Computed values

According to the study of a defect (r2SCAN+rVV10, against HSE06's band edges), interstitial Sc in SiSeS (P21/c) has a ΔHf of the defect at EF = E_VBM + Eg/2 in its most favorable growth limit of 3.01 eV and an interstitial formation energy at mid-gap (elemental reference) of -0.83 eV.